First-principles data

r²SCAN predicts that BeHg4Se5 (I-4) (-0.8% biaxial strain in the (100) plane) (remark: doubtful: the gap is so narrow that the bands may be crossed or inverted) has a computed minimum direct band gap of 0.098 eV.
HSE gives Pu$_{2}$Pt$_{2}$In (P4/mbm) (remark: not the ground state) a net spin moment of 2.05 μB/atom.
GGA-PBEsol gives SrBi$_{2}$O$_{6}$ (P$\bar{3}$1m) (under 7.5 GPa pressure) a directionally averaged hole effective mass (harmonic mean) of 3.104 m_0.
evGW@r2SCAN predicts that CsAgO$_{2}$ (Pmmm) has a computed minimum direct band gap of 3.629 eV.
LDA+U predicts that Na$_{6}$CrFeSi$_{2}$C$_{2}$O$_{14}$ (Pm) (remark: not the ground state) has a net spin moment of 0.31 μB/atom.
AM05+SOC gives Cs2KNiF6 (Fm-3m) an average DOS within approximately ±0.2 eV of the Fermi level of 0.537 states/eV per atom, a maximum site-projected spin moment of 0.759 μ_B and a largest absolute orbital contribution to an atom's magnetic moment of 0.058 μ_B.
PBEsol0 gives Hf$_{3}$Se$_{5}$Te (R3) a computed minimum direct band gap of 2.345 eV.
vdW-DF2 gives TiCoFe$_{4}$ (F$\bar{4}$3m) (remark: doubtful) a net spin moment of 1.35 μB/atom.